AM05 gives hafnium on the titanium site in VTiCN [R3m] (1 in 7) (remark: doubtful: it includes the strain energy of another functional's geometry) a substitution energy of 0.25 eV.
DFT-PBE gives chlorine on the carbon site in NbMoCN [P3m1] (1 in 9) a substitution energy of 4.27 eV.
WC gives silicon on the nitrogen site in zinc-blende InN (1 in 16) (remark: doubtful: it includes the strain energy of another functional's geometry) a substitution energy of 2.92 eV.
DFT-PBE gives germanium on the phosphorus site in InGaP2 [R-3m] (1 in 14) a substitution energy of -0.11 eV.
DFT-PBE predicts that F substituting for N in Ti3CN2 [P-3m1] (1 in 8) has a substitution energy of -0.53 eV.
PET-OMat-S (machine-learned potential) gives silicon on the arsenic site in Ag3AsO4 [P-43n] (1 in 4) a substitution energy of -3.48 eV.
DFT (LDA) gives I substituting for S (next to 4 Cd) in Cd3Hg2S3Se2 [R3m] (1 in 12) (remark: doubtful: it includes the strain energy of another functional's geometry) a substitution energy of 0.64 eV.
DFT-PBE gives lead on the aluminum site (site 1 of 3) in InGa2Al3N6 [P3m1] (1 in 9) (remark: doubtful: it includes the strain energy of another functional's geometry) a substitution energy of 5.35 eV.
DFT-PBE gives zinc on the nickel site in Pt3NiAl4 [R3] (1 in 4) (remark: doubtful: it includes the strain energy of another functional's geometry) a substitution energy of 0.84 eV.
DFT-PBE gives Nb substituting for Ti in TiSiO4 [Cmmm] (1 in 4) (remark: doubtful: it includes the strain energy of another functional's geometry) a substitution energy of 1.52 eV.
PBE+D3(BJ) gives substitutional silicon in As [Cmce] (1 in 24) a substitution energy of 0.62 eV.
DFT (r2SCAN) predicts that aluminum on the gallium site (site 3 of 5) in In3Ga5N8 [P3m1] (1 in 15) has a substitution energy of -1.89 eV.
DFT (LDA) gives arsenic on the carbon site in Si2GeC [P63mc] (1 in 8) (remark: doubtful: it includes the strain energy of another functional's geometry) a substitution energy of -0.35 eV.
MACE-MPA-0 (machine-learned potential) gives phosphorus on the oxygen site in rutile TiO2 (1 in 16) a substitution energy of 7.02 eV.
SevenNet-0 (machine-learned potential) gives mercury on the gallium site in CuGaTi2O6 [R3] (1 in 4) a substitution energy of 3.18 eV.
PBE+rVV10L predicts that lead on the aluminum site in In2AlGaP2As2 [Fmm2] (1 in 4) (remark: doubtful: it includes the strain energy of another functional's geometry) has a substitution energy of 1.92 eV.